Simulation summary

PBEsol on r2SCAN geometries run on Pd2Si (P-62m), Co impurity, chemical potentials bounded by the elemental phases or spontaneous vacancy formation, competing compounds not considered (remark: the same calculation in r2SCAN missed its lab check; this route is in doubt) finished: equilibrium activation energy Q for diffusion via Pd vacancies in the Pd-rich limit, measured from its lowest-energy site = 3.35 eV, equilibrium activation energy for diffusion by the Pd vacancy mechanism, relative to its most stable site (Si-rich limit) = 2.19 eV